Simulation summary

Q: What does PBEsol give for Ru₄FeMnZr₂ (space group I4/mmm)?
A: The transverse sound velocity vt of the polycrystalline aggregate is 3.134 km s⁻¹ and the Debye characteristic temperature from elastic data is 424.2 K.

Q: What does MACE-MPA-0 (machine-learned potential) give for IrCo₂V₃ (space group C2/m)?
A: The atomic volume is 12.5 Å^3/atom.